optB88-vdW gives Zn substituting for Al (next to 6 Ni) in Pt2Ni2Cu2Al9 (P-3m1) (1 in 27) an electronic density of states near the Fermi level (within about 0.4 eV) of 0.222 states/eV per atom. rSCAN gives Ga3Al4As7 (R3) a calculated largest spacing between adjacent energy levels near the Fermi level of 1.793 eV and a calculated electronic gap between occupied and empty levels of 1.793 eV. DFT-LDA predicts that the PdSn (10-10) surface (P63/mmc) (14.1 Å film) (remark: doubtful: it includes the strain energy of another functional's geometry) has a γ_surf of 1.11 J m⁻². r²SCAN+D3(BJ) gives the ordered Ga0.8Al0.2As (010) surface (Cm) (8.1 Å film) an ionisation energy of 5.34 eV. HSE06+D3(BJ) predicts that a Ta-on-Zr substitution in Hf2ZrS2Se4 (P-3m1) (1 in 4) (remark: doubtful) has a total magnetization of the cell of 0.500 μ_B and a maximum local spin moment of 0.143 μ_B. WC gives a Zr-on-Ta substitution (site 2 of 4) in ordered Ta0.5Nb0.5As0.125P0.875 (Cm) (1 in 8) an electronic density of states near the Fermi level (within about 0.4 eV) of 0.358 states/eV per atom. r²SCAN-L predicts that Ta3Cu (Pm-3n) has an electronic density of states near the Fermi level (within about 0.4 eV) of 1.135 states/eV per atom. r2SCAN meta-GGA gives the neutral N vacancy (site 1 of 3) in GaAl5N3As3 (P1) (24-atom cell, from the pure elements) a ΔE_f of 2.88 eV. TM predicts that the neutral La vacancy in LaPt2Ag3 (P6/mmm) (36-atom cell) has an electronic density of states near the Fermi level (within about 0.4 eV) of 0.353 states/eV per atom. PBEsol+SOC gives Au6Si (R-3) an electronic density of states near the Fermi level (within about 0.4 eV) of 0.305 states/eV per atom. SCAN+rVV10 gives the neutral Ru vacancy (next to 3 Al, 3 Ni, 3 Ru and 5 Ti) in Ti2Ru2NiAl (P3m1) (36-atom cell) an electronic density of states near the Fermi level (within about 0.4 eV) of 0.657 states/eV per atom. DFT (PBEsol) gives a neutral Sr interstitial in SrAg9Zn3 (P-1) (26-atom cell) an electronic density of states near the Fermi level (within about 0.4 eV) of 0.329 states/eV per atom. B3PW91 gives SrPbCa2Zn2S6 (Amm2) an E_onset (α = 10 μm⁻¹) of 4.354 eV, an optical reflectance for 589 nm light of 17.03 %, an index of refraction at 589 nm of 2.405, an absorption index k at 589 nm of 0.000, an index of refraction at 193 nm of 2.472 and an absorption index k at 193 nm of 1.792. r²SCAN-L gives In2Ga4Te3SSe2 (Cm) (remark: doubtful: it includes the strain energy of another functional's geometry) a ΔE_f of -0.50 eV per atom. DFT (PBEsol) gives a Cu-on-Co substitution in CoGaGe (P4/nmm) (1 in 8) a unit-cell parameter a of 3.934 Å, a lattice parameter c of 5.467 Å, a mean distance between the dopant and its 12 nearest neighbours of 2.605 Å and a relative change in mean atomic volume of 0.987 %. MS-PBEl gives YRhZn (P-62m) an electronic density of states near the Fermi level (within about 0.2 eV) of 0.506 states/eV per atom. v2-sregTM predicts that the HfZrMoZn (110) surface (F-43m) (7.0 Å film) has an electronic density of states near the Fermi level (within about 0.2 eV) of 1.124 states/eV per atom. DFT (PBEsol) predicts that a Cd-on-Ag substitution in CaPt4Ag (F-43m) (1 in 8) has a ΔE_sub of -0.62 eV. vdW-DF3-opt2 gives HfZr5C4 (C2/m) (remark: doubtful: it includes the strain energy of another functional's geometry) a ΔE_f of -0.81 eV per atom. r²SCAN+D3(BJ)-ATM gives Ca substituting for Sr (site 2 of 2) in alpha-SrSiO3 (C2/c) (1 in 6) (remark: doubtful: it includes the strain energy of another functional's geometry) a ΔE_sub of 0.17 eV. PET-MAD-S 1.6+D3(BJ) (machine-learned potential) predicts that MgSnAt4 (C2/m) has a bulk modulus B_0 of 12 GPa. MS0 predicts that K2SBr3Cl3 (Fmm2) has a volume per atom of 28.9 A^3/atom. r2SCAN meta-GGA gives the Cu5In (100) surface (Cmmm) (3.8 Å film) a γ_surf of 1.34 J m⁻². DFT-LDA predicts that RuSbAs (P21/c) (remark: doubtful: it includes the strain energy of another functional's geometry) has a ΔE_f of -0.24 eV per atom.